## C2NO2Sc6 in C2/m
DFT (r2SCAN) results
formation energy: -1.9 eV atom⁻¹

## KCaVO4 in Cmcm
hybrid DFT (HSE06) results
formation energy: -2.7 eV atom⁻¹

## BaO16Si4Sr7 in P1
DFT (r2SCAN) results
formation energy: -3.3 eV atom⁻¹

## MgGe3Se4 in R3m
r2SCAN+rVV10 results
formation energy: -0.5 eV atom⁻¹